Within HSE06, V4WRu [Cmmm] (remark: doubtful: it includes the strain energy of another functional's geometry) is found to have a formation energy per atom of -0.31 eV per atom.
La2Pd6Al [R-3m] was studied in vdW-DF-C09 (remark: doubtful: it includes the strain energy of another functional's geometry), where its formation energy per atom equals -0.82 eV per atom.
La3RhZn3Sn2 [P-62m] was studied in MS-PBEl (remark: doubtful: it includes the strain energy of another functional's geometry), where its formation energy per atom equals -0.66 eV per atom.
Within PBEsol, ordered Zn0.25Cd0.75Te [P-43m] is found to have a formation energy per atom of -0.38 eV per atom.
A15 Nb3Pt [Pm-3n] was studied in r2SCAN, where its formation energy per atom equals -0.46 eV per atom.
Within PET-OMAD-S+D3(BJ) (machine-learned potential), ZrS2Br2 [P-1] is found to have a formation energy per atom of -1.44 eV per atom.
Within PBEsol, Fe5SiGe2 [I4/mmm] is found to have a formation energy per atom of -0.25 eV per atom.
Within PET-OMat-S (machine-learned potential), TiWCoPtSi4 [Cm] is found to have a formation energy per atom of -0.36 eV per atom.
Within PBEsol+D3(BJ), Mg6Se4TeS [Cm] is found to have a formation energy per atom of -1.16 eV per atom.
A 2D sheet of Ge2Sb2Se5 [P-3m1] (1 monolayer) was studied in r2SCAN+rVV10, where its formation energy per atom equals -0.20 eV per atom.
Be2SnSiAs4 [I-4] was studied in HSE06, where its formation energy per atom equals -0.27 eV per atom.
Within mBEEF, NbRuSi [P-62m] (remark: doubtful: it includes the strain energy of another functional's geometry) is found to have a formation energy per atom of -0.66 eV per atom.
Within MACE-MPA-0 (machine-learned potential), MgMnSi [P4/nmm] is found to have a formation energy per atom of -0.25 eV per atom.
Within r2SCAN+rVV10, Hf3ZrIr4Ni4 [Cm] is found to have a formation energy per atom of -0.68 eV per atom.
Within WC, FeCo3Sn4 [Im-3m] (remark: doubtful: it includes the strain energy of another functional's geometry) is found to have a formation energy per atom of 0.10 eV per atom.
Within r2SCAN, Pb8Cd2TeS3Se6 [Pm] (remark: doubtful: it includes the strain energy of another functional's geometry) is found to have a formation energy per atom of -0.63 eV per atom.
Within r2SCAN, CaCu2Si [P63/mmc] is found to have a formation energy per atom of -0.34 eV per atom.
Within r2SCAN+SOC, CsTlZn2Sb2 [P-3m1] (remark: doubtful: it includes the strain energy of another functional's geometry) is found to have a formation energy per atom of -0.27 eV per atom.
Within PBEsol, AgAlS2 [R-3m] is found to have a formation energy per atom of -0.75 eV per atom.
two-layer pseudowollastonite (CaSiO3) was studied in MACE-MPA-0 (machine-learned potential), where its formation energy per atom equals -3.17 eV per atom. Experimentally, CaSiO3 (C2/c) has a formation enthalpy of -1629.5 kJ/mol (pseudowollastonite, 298 K).
Within PBEsol, Pd2Sn2Te5Se3 [P1] is found to have a formation energy per atom of -0.19 eV per atom.
Pd2Au7 [P-31m] was studied in r2SCAN, where its formation energy per atom equals -0.06 eV per atom.
Within r2SCAN, HfTiGe2O8 [Imm2] is found to have a formation energy per atom of -2.67 eV per atom.
Within HSE06, Pd2Au2Al [I4/mmm] (remark: doubtful: it includes the strain energy of another functional's geometry) is found to have a formation energy per atom of -0.60 eV per atom.